DFT results

RPBE on rescaled PBEsol geometries run on copper [Fm-3m], Br atom adsorption on the (111) surface, unreconstructed stepped (332) surface with 11.7 Å wide terraces separated by close-packed, {111}-microfaceted B steps, one Br every 7.6 Å along the step direction (remark: the same calculation in r2SCAN+rVV10 missed its lab check) finished: binding energy to the step (from its best terrace site to its best step site, positive if it gathers at steps) = 0.30 eV, change in the step energy per length (on moving the Br from the terrace to the step) = -39 meV/Å, log10 of the ratio of its best step site's occupancy to its best terrace site's (dilute Boltzmann estimate at 25 °C) = 5.1, log10 of the ratio of its best step site's occupancy to its best terrace site's (dilute Boltzmann estimate at 200 °C) = 3.2, log10 of the ratio of its best step site's occupancy to its best terrace site's (dilute Boltzmann estimate at 400 °C) = 2.3
r2SCAN+rVV10 on rescaled PBEsol geometries run on Ir [Fm-3m], solute Ag on the (111) surface, unreconstructed, with the B step (close-packed, with a triangular microfacet), on the vicinal (332) surface with terraces 12.5 Å wide, one Ag per 8.1 Å of step (remark: this method missed its lab check) finished: binding energy to the step (from its best terrace site to its best step site, positive if it gathers at steps) = 0.51 eV, change in the step energy per length (on moving the Ag from the terrace to the step) = -62 meV/Å, log10 of the ratio of its best step site's occupancy to its best terrace site's (dilute Boltzmann estimate at 25 °C) = 8.6, log10 of the ratio of its best step site's occupancy to its best terrace site's (dilute Boltzmann estimate at 200 °C) = 5.4, log10 of the ratio of its best step site's occupancy to its best terrace site's (dilute Boltzmann estimate at 400 °C) = 3.8